Relaxed structures from a DFT study of C2H5 adsorbed on Ru(0001) precovered with 2.0 CH2CHCHCH2 per nm²

They can include metastable forms and reference structures, such as a clean host or a free molecule. Learned potentials proposed many of the starting structures, and made any amorphous part.

A slab (C10H17Ru64), relaxed in rev-vdW-DF2 with the first 32 atoms held:
91
Lattice="10.8425 0 0 -5.4212 9.3898 0 0 0 22.5" pbc="T T F"
Ru 0 1.565 6
Ru 2.711 1.565 6
Ru 5.421 1.565 6
Ru 8.132 1.565 6
Ru -1.355 3.912 6
Ru 1.355 3.912 6
Ru 4.066 3.912 6
Ru 6.777 3.912 6
Ru -2.711 6.26 6
Ru 0 6.26 6
Ru 2.711 6.26 6
Ru 5.421 6.26 6
Ru -4.066 8.607 6
Ru -1.355 8.607 6
Ru 1.355 8.607 6
Ru 4.066 8.607 6
Ru 1.355 0.783 8.138
Ru 4.066 0.783 8.138
Ru 6.777 0.783 8.138
Ru 9.487 0.783 8.138
Ru 0 3.13 8.138
Ru 2.711 3.13 8.138
Ru 5.421 3.13 8.138
Ru 8.132 3.13 8.138
Ru -1.355 5.477 8.138
Ru 1.355 5.477 8.138
Ru 4.066 5.477 8.138
Ru 6.777 5.477 8.138
Ru -2.711 7.825 8.138
Ru 0 7.825 8.138
Ru 2.711 7.825 8.138
Ru 5.421 7.825 8.138
Ru -1.353 3.892 10.227
Ru 4.084 3.913 10.243
Ru 0.01 1.568 10.281
Ru 2.714 1.565 10.258
Ru 5.42 1.574 10.279
Ru 8.129 1.557 10.263
Ru 1.35 3.914 10.266
Ru 6.785 3.926 10.296
Ru -2.698 6.267 10.262
Ru 0.006 6.26 10.275
Ru 2.714 6.265 10.259
Ru 5.43 6.257 10.277
Ru -4.056 8.604 10.281
Ru -1.354 8.615 10.289
Ru 1.366 8.604 10.268
Ru 4.066 8.606 10.267
Ru 1.318 0.765 12.316
Ru 6.781 0.794 12.304
Ru 9.511 0.778 12.32
Ru -0.025 3.115 12.328
Ru 5.453 3.125 12.33
Ru 8.126 3.108 12.338
Ru 1.376 5.499 12.328
Ru 4.048 5.5 12.322
Ru -2.732 7.847 12.348
Ru 0.018 7.825 12.311
Ru 5.412 7.852 12.31
Ru 4.057 0.766 12.391
Ru 2.68 3.139 12.372
Ru -1.343 5.478 12.38
Ru 6.739 5.509 12.43
Ru 2.698 7.869 12.402
C -1.502 4.094 14.167
C 2.78 4.571 14.167
C 4.015 2.365 14.333
H 4.985 2.929 14.388
H 8.441 3.438 14.366
H 3.736 5.128 14.379
C -2.971 6.138 14.443
C 2.816 3.145 14.491
C -1.661 5.507 14.48
C 2.595 8.031 14.55
C 4.09 0.945 14.568
H -0.604 3.599 14.586
H 1.934 5.13 14.611
C 6.62 5.459 14.602
H -2.966 7.227 14.642
H 7.354 0.714 14.847
H 9.118 0.505 14.879
H 3.403 7.373 14.919
H 1.637 7.574 14.865
H 3.203 0.483 15.019
H 5.034 0.562 14.968
H 1.972 2.694 15.023
H 6.643 4.443 15.009
H -0.862 6.03 15.013
H 5.788 6.066 14.97
C 8.16 0.024 15.169
H 2.715 9.38 16.276

A slab (C10H17Ru64), relaxed in rev-vdW-DF2 with the first 32 atoms held:
91
Lattice="10.8425 0 0 -5.4212 9.3898 0 0 0 22.5" pbc="T T F"
Ru 0 1.565 6
Ru 2.711 1.565 6
Ru 5.421 1.565 6
Ru 8.132 1.565 6
Ru -1.355 3.912 6
Ru 1.355 3.912 6
Ru 4.066 3.912 6
Ru 6.777 3.912 6
Ru -2.711 6.26 6
Ru 0 6.26 6
Ru 2.711 6.26 6
Ru 5.421 6.26 6
Ru -4.066 8.607 6
Ru -1.355 8.607 6
Ru 1.355 8.607 6
Ru 4.066 8.607 6
Ru 1.355 0.783 8.138
Ru 4.066 0.783 8.138
Ru 6.777 0.783 8.138
Ru 9.487 0.783 8.138
Ru 0 3.13 8.138
Ru 2.711 3.13 8.138
Ru 5.421 3.13 8.138
Ru 8.132 3.13 8.138
Ru -1.355 5.477 8.138
Ru 1.355 5.477 8.138
Ru 4.066 5.477 8.138
Ru 6.777 5.477 8.138
Ru -2.711 7.825 8.138
Ru 0 7.825 8.138
Ru 2.711 7.825 8.138
Ru 5.421 7.825 8.138
Ru 5.436 6.237 10.249
Ru 2.725 6.259 10.248
Ru 0.004 1.559 10.27
Ru 2.714 1.564 10.272
Ru 5.43 1.551 10.255
Ru 8.134 1.564 10.267
Ru -1.357 3.902 10.271
Ru 1.371 3.912 10.277
Ru 4.058 3.907 10.27
Ru 6.778 3.903 10.278
Ru -2.719 6.257 10.275
Ru 0.018 6.269 10.271
Ru -4.058 8.608 10.265
Ru -1.353 8.592 10.279
Ru 1.361 8.59 10.282
Ru 4.062 8.609 10.267
Ru 6.791 0.74 12.336
Ru 1.329 0.802 12.316
Ru 4.037 0.782 12.345
Ru 9.503 0.785 12.308
Ru 0.034 3.115 12.339
Ru -1.33 5.488 12.319
Ru 4.026 5.491 12.334
Ru 6.781 5.472 12.33
Ru 0.032 7.84 12.327
Ru 2.693 7.803 12.35
Ru 2.723 3.091 12.357
Ru 5.411 3.145 12.368
Ru 8.143 3.119 12.373
Ru 1.288 5.453 12.373
Ru -2.697 7.842 12.383
Ru 5.41 7.846 12.362
C 0.123 4.802 14.093
C 4.163 2.258 14.18
H -0.963 5.171 14.228
C 4.158 6.973 14.161
H 6.672 1.149 14.335
C 6.692 2.282 14.287
H -0.002 3.671 14.267
C 6.69 7.032 14.3
H 4.172 1.145 14.39
H 4.155 5.858 14.37
H 6.699 5.903 14.351
C 5.427 2.934 14.488
C 7.975 2.901 14.529
C -2.891 7.697 14.549
C 5.408 7.657 14.488
H 3.255 7.419 14.62
H 3.272 2.698 14.667
H 8.763 2.239 14.905
H 7.953 3.877 15.033
H -2.09 7.085 14.973
H 5.367 8.603 15.036
H -2.965 8.689 15.01
H 5.405 3.86 15.072
C 0.856 5.317 15.348
H 0.903 6.416 15.341
H 1.887 4.935 15.382
H 0.341 4.996 16.271

A slab (C10H17Ru64), relaxed in rev-vdW-DF2 with the first 32 atoms held:
91
Lattice="10.8425 0 0 -5.4212 9.3898 0 0 0 22.5" pbc="T T F"
Ru 0 1.565 6
Ru 2.711 1.565 6
Ru 5.421 1.565 6
Ru 8.132 1.565 6
Ru -1.355 3.912 6
Ru 1.355 3.912 6
Ru 4.066 3.912 6
Ru 6.777 3.912 6
Ru -2.711 6.26 6
Ru 0 6.26 6
Ru 2.711 6.26 6
Ru 5.421 6.26 6
Ru -4.066 8.607 6
Ru -1.355 8.607 6
Ru 1.355 8.607 6
Ru 4.066 8.607 6
Ru 1.355 0.783 8.138
Ru 4.066 0.783 8.138
Ru 6.777 0.783 8.138
Ru 9.487 0.783 8.138
Ru 0 3.13 8.138
Ru 2.711 3.13 8.138
Ru 5.421 3.13 8.138
Ru 8.132 3.13 8.138
Ru -1.355 5.477 8.138
Ru 1.355 5.477 8.138
Ru 4.066 5.477 8.138
Ru 6.777 5.477 8.138
Ru -2.711 7.825 8.138
Ru 0 7.825 8.138
Ru 2.711 7.825 8.138
Ru 5.421 7.825 8.138
Ru 5.418 6.274 10.232
Ru 1.381 8.595 10.245
Ru 0.017 1.556 10.257
Ru 2.718 1.562 10.26
Ru 5.429 1.576 10.274
Ru 8.147 1.569 10.28
Ru -1.352 3.915 10.276
Ru 1.363 3.912 10.262
Ru 4.073 3.91 10.276
Ru 6.784 3.909 10.278
Ru -2.704 6.249 10.251
Ru 0.004 6.253 10.272
Ru 2.723 6.26 10.266
Ru -4.051 8.595 10.293
Ru -1.352 8.603 10.283
Ru 4.069 8.612 10.276
Ru 1.381 0.766 12.317
Ru 4.087 0.806 12.302
Ru 9.5 0.796 12.337
Ru 5.439 3.113 12.316
Ru 8.123 3.116 12.339
Ru -1.33 5.507 12.32
Ru 1.368 5.494 12.303
Ru 4.064 5.487 12.325
Ru 0.046 7.822 12.336
Ru 5.406 7.83 12.336
Ru 6.774 0.783 12.35
Ru 2.739 3.141 12.391
Ru -0.012 3.165 12.38
Ru 6.771 5.476 12.388
Ru -2.669 7.855 12.439
Ru 2.678 7.855 12.38
C 1.519 8.536 14.091
C -1.179 2.34 14.178
C 5.692 6.329 14.169
H 0.447 8.12 14.236
H 6.768 0.281 14.253
C 1.342 2.379 14.331
H 5.528 7.439 14.339
H 9.678 1.225 14.379
H 1.32 1.258 14.376
C 0.068 3.029 14.502
C 7.022 5.828 14.48
C -2.654 6.708 14.457
H 8.752 2.778 14.627
C 2.616 3.008 14.568
H 4.842 5.773 14.606
C -2.7 8.133 14.601
H -1.695 6.208 14.684
H 3.419 2.37 14.948
H 0.034 3.977 15.048
H 2.587 4.004 15.028
H 7.111 4.889 15.035
H -3.627 8.574 14.976
H -1.797 8.63 14.969
H 2.342 6.981 15.381
C 2.256 8.078 15.365
H 3.274 8.493 15.399
H 1.722 8.398 16.279

A slab (C10H17Ru64), relaxed in rev-vdW-DF2 with the first 32 atoms held:
91
Lattice="10.8425 0 0 -5.4212 9.3898 0 0 0 22.5" pbc="T T F"
Ru 0 1.565 6
Ru 2.711 1.565 6
Ru 5.421 1.565 6
Ru 8.132 1.565 6
Ru -1.355 3.912 6
Ru 1.355 3.912 6
Ru 4.066 3.912 6
Ru 6.777 3.912 6
Ru -2.711 6.26 6
Ru 0 6.26 6
Ru 2.711 6.26 6
Ru 5.421 6.26 6
Ru -4.066 8.607 6
Ru -1.355 8.607 6
Ru 1.355 8.607 6
Ru 4.066 8.607 6
Ru 1.355 0.783 8.138
Ru 4.066 0.783 8.138
Ru 6.777 0.783 8.138
Ru 9.487 0.783 8.138
Ru 0 3.13 8.138
Ru 2.711 3.13 8.138
Ru 5.421 3.13 8.138
Ru 8.132 3.13 8.138
Ru -1.355 5.477 8.138
Ru 1.355 5.477 8.138
Ru 4.066 5.477 8.138
Ru 6.777 5.477 8.138
Ru -2.711 7.825 8.138
Ru 0 7.825 8.138
Ru 2.711 7.825 8.138
Ru 5.421 7.825 8.138
Ru -2.691 6.261 10.235
Ru 0.007 1.547 10.253
Ru 2.709 1.564 10.284
Ru 5.421 1.552 10.265
Ru 8.128 1.556 10.275
Ru -1.357 3.912 10.272
Ru 1.364 3.908 10.272
Ru 4.059 3.903 10.273
Ru 6.792 3.912 10.269
Ru 0.01 6.244 10.27
Ru 2.716 6.251 10.283
Ru 5.436 6.264 10.274
Ru -4.063 8.587 10.281
Ru -1.35 8.61 10.265
Ru 1.369 8.609 10.255
Ru 4.073 8.601 10.275
Ru 1.375 0.722 12.34
Ru 4.051 0.756 12.324
Ru 9.484 0.771 12.342
Ru 5.447 3.142 12.317
Ru 8.155 3.127 12.341
Ru -1.408 5.488 12.304
Ru 1.364 5.503 12.341
Ru 4.105 5.489 12.34
Ru -2.734 7.802 12.311
Ru 2.742 7.807 12.343
Ru 5.432 7.848 12.329
Ru 6.775 0.79 12.389
Ru -0.022 3.15 12.377
Ru 2.722 3.129 12.381
Ru 6.747 5.451 12.377
Ru -0.009 7.8 12.365
C 5.567 4.801 14.09
C -1.206 2.326 14.159
H 5.389 3.674 14.246
H 4.498 5.222 14.241
C 1.33 7.09 14.187
C 1.309 2.339 14.318
H 1.286 1.212 14.373
H 9.64 1.211 14.364
H 2.311 7.579 14.434
C 0.045 3 14.497
C 2.587 2.967 14.543
C 0.13 7.86 14.497
C 0.131 9.297 14.482
C 6.719 0.742 14.553
H 8.729 2.777 14.607
H 1.343 6.056 14.591
H 4.575 0.373 14.699
H 7.631 0.279 14.946
H 6.546 1.748 14.949
H 3.381 2.322 14.936
H -0.73 7.353 14.942
H 2.564 3.955 15.02
H 0.013 3.941 15.056
H 7.335 4.835 15.379
C 6.322 5.262 15.353
H 6.425 6.356 15.358
H 5.789 4.954 16.271

A slab (C10H17Ru64), relaxed in rev-vdW-DF2 with the first 32 atoms held:
91
Lattice="10.8425 0 0 -5.4212 9.3898 0 0 0 22.5" pbc="T T F"
Ru 0 1.565 6
Ru 2.711 1.565 6
Ru 5.421 1.565 6
Ru 8.132 1.565 6
Ru -1.355 3.912 6
Ru 1.355 3.912 6
Ru 4.066 3.912 6
Ru 6.777 3.912 6
Ru -2.711 6.26 6
Ru 0 6.26 6
Ru 2.711 6.26 6
Ru 5.421 6.26 6
Ru -4.066 8.607 6
Ru -1.355 8.607 6
Ru 1.355 8.607 6
Ru 4.066 8.607 6
Ru 1.355 0.783 8.138
Ru 4.066 0.783 8.138
Ru 6.777 0.783 8.138
Ru 9.487 0.783 8.138
Ru 0 3.13 8.138
Ru 2.711 3.13 8.138
Ru 5.421 3.13 8.138
Ru 8.132 3.13 8.138
Ru -1.355 5.477 8.138
Ru 1.355 5.477 8.138
Ru 4.066 5.477 8.138
Ru 6.777 5.477 8.138
Ru -2.711 7.825 8.138
Ru 0 7.825 8.138
Ru 2.711 7.825 8.138
Ru 5.421 7.825 8.138
Ru 6.772 3.91 10.246
Ru 5.427 6.255 10.25
Ru 1.37 8.618 10.231
Ru 0.004 1.574 10.265
Ru 2.727 1.564 10.283
Ru 5.423 1.559 10.277
Ru 8.143 1.577 10.285
Ru -1.36 3.905 10.261
Ru 1.355 3.9 10.284
Ru 4.068 3.908 10.271
Ru -2.711 6.267 10.283
Ru 0.007 6.26 10.259
Ru 2.723 6.264 10.269
Ru -4.053 8.595 10.27
Ru -1.348 8.595 10.251
Ru 4.074 8.589 10.276
Ru 1.342 0.771 12.313
Ru 6.782 0.78 12.329
Ru 9.492 0.753 12.319
Ru 5.414 3.146 12.323
Ru 2.736 3.176 12.318
Ru -1.335 5.512 12.33
Ru 1.403 5.487 12.302
Ru 4.048 5.489 12.312
Ru 6.758 5.506 12.342
Ru -2.705 7.811 12.327
Ru 2.699 7.796 12.326
Ru 4.035 0.818 12.439
Ru 8.108 3.134 12.403
Ru 0.034 3.176 12.394
Ru 0.014 7.823 12.404
Ru 5.43 7.886 12.365
C 5.407 9.215 14.085
H 9.923 0.534 14.229
H 0.865 0.556 14.238
C 7.08 4.008 14.205
C 1.069 8.727 14.174
H 6.654 0.457 14.312
C -1.234 4.027 14.277
H -1.277 5.163 14.322
H 7.06 5.13 14.364
C 8.346 3.358 14.508
C -0.263 8.251 14.494
C -1.423 9.142 14.468
C 4.048 1.178 14.594
C 0.052 3.441 14.556
H 1.912 8.179 14.627
H 6.188 3.558 14.668
H -2.378 8.646 14.703
H 3.146 1.685 14.948
H 0.846 4.122 14.879
H 4.975 1.634 14.952
H 8.349 2.436 15.098
H 0.05 2.485 15.094
H -0.36 7.326 15.072
H 4.528 7.662 15.346
C 5.399 8.332 15.349
H 6.297 7.698 15.384
H 5.371 8.944 16.27
